First-principles data

When Ca3N2 (α, anti-bixbyite, Ia-3) is measured, the band gap is 1.55 eV. evGW@r²SCAN predicts that Ca3N2 (P63/mmc) has a calculated minimum direct energy gap of 2.460 eV and a median energy of optical excitations of 5.564 eV.

MS-B86bl gives NaCaIrH6 (P4/nmm) (+1.6% biaxial strain in the (001) plane, other dimensions held) a calculated minimum direct energy gap of 3.666 eV.